Calculated properties

| Formula | System | Theory | Remark | Ti 2p3/2 relative binding energy (substrate line set to zero) [eV] | Ti 2p3/2 BE shift from the substrate line (initial-state part only) [eV] | Ti 2p3/2 final-state shift vs. the substrate line [eV] |
|---|---|---|---|---|---|---|
| bare TiN(100) | surface Ti atom (bonded to 5 N, and to N of the adsorbate; 0.1 Å below the adsorbate-free surface's top heavy atom) beside intact adsorbed NMe3, coverage 0.86 per nm² | r2SCAN ΔSCF on r2SCAN+rVV10 geometries | its lab check passed, but had no case like this | 0.18 | 0.28 | -0.10 |
| bare TiSi2 (001) substrate (C54 phase) | surface Ti atom (bonded to 6 Si, and to F and N of the adsorbate; 0.1 Å above the adsorbate-free surface's top heavy atom) beside reacted NF3 (split into N (on Si and Ti), F (on Si) and 2 × F (on Ti)), coverage 0.64 per nm² | r2SCAN ΔSCF on r2SCAN+rVV10 geometries | its lab check passed, but had no case like this; the thin slab distorts; the surface is metastable, as it has a lower form; other products may be lower | 1.30 | 1.57 | -0.27 |